Compound  Symmetry  Case  Functional  Remark  Result
magnesium aluminum selenide Mg3Al2Se6  #146  -  rSCAN  -  mean atomic volume 26.4 A^3/atom
MnNi6Zn  P-6m2  -  DFT (PBEsol)  -  density of states within about 0.2 eV of the Fermi energy 1.056 states/eV per atom; spin polarisation of the electronic states near the Fermi level -30.65 %; largest atomic spin magnetic moment 3.031 μB
intermetallic In8Sn3  #12  -  r2SCAN meta-GGA  -  mean atomic volume 26.6 A^3/atom
cerium silver arsenide CeAg3As2  #164  -  DFT (PBEsol)  doubtful  density of states within about 0.2 eV of the Fermi energy 1.562 states/eV per atom
intermetallic SrCoCuZn  #160  -  PET-OMat-S (machine-learned potential)  doubtful: the cell is unstable against strain in DFT  compression modulus 55 GPa
MgZrRuRh  P-43m  -  DFT (PBEsol)  -  density of states within about 0.4 eV of the Fermi energy 0.482 states/eV per atom; GH 76.21 GPa; aggregate Young's modulus Y (VRH) 196.7 GPa; highest Γ-point phonon frequency of the simulation cell 317.0 cm⁻¹; VRH Poisson's ratio 0.291; vL (polycrystal) 5.556 km/s
intermetallic HfZn3Ga3  #166  (0001) in-plane biaxial strain of -0.5%  r2SCAN+SOC  -  mean atomic volume 17.5 A^3/atom
Ga3Al2N3Sb2  #8  -  r2SCAN meta-GGA  -  calculated E_gap 0.00 eV
Sn2Ge2SeTe3  #6  -  GLLB-SC  -  electron band mass 0.20 m0
barium strontium iridium oxide BaSrIrO4  #65  -  r2SCAN meta-GGA  -  mean atomic volume 14.7 A^3/atom
Sb4N6S  #58  -  TASK  -  electron band mass 0.36 m0
SrPbMo2O8  I-4  -  r2SCAN meta-GGA  -  electron band mass 1.72 m0